With rev-vdW-DF2, we obtain for CdBi₄Te₇ (#164) (remark: doubtful: the gap is so narrow that the bands may be inverted) an electron effective mass of 0.09 electron masses.
Calculations on Ti₃Co₃Ge₂Si (#174) with r2SCAN meta-GGA yield a density of states within about 0.2 eV of the Fermi level of 0.700 states/eV per atom.